First-principles data

crystal; case; method; remark; result
indium gallium oxide (amorphous, 1 In per 2 Ga); O atom (bonded to 2 In and 1 Ga at 1.84 to 2.19 Å), non-defective cell, melt-quench realization 2; LAK on r²SCAN geometries; "such values missed their lab check; a learned potential made the glass"; ¹⁷O C_Q 4.66 MHz
clean a-InGaZnO4 slab; "B atom (in a molecule with no bond to the surface; bonded to 4 H and B; one of 2 alike) of intact adsorbed B2H6, 0.86 nm⁻² coverage"; PBEsol ΔSCF on r²SCAN+rVV10 geometries; "not checked against measurements; one small patch, and a learned potential made the glass; at best metastable, as a reacted form is lower"; BE(B 1s) − BE(B 1s, B bonded to 4 H and B in B2H6 gas) -0.58 eV